WCa2SrN4 (Pbca, No. 61) by r²SCAN => strongest infrared line 760 cm-1, strongest infrared line's intensity 1148 km/mol, total infrared intensity 7293 km/mol, highest polar longitudinal frequency 927 cm-1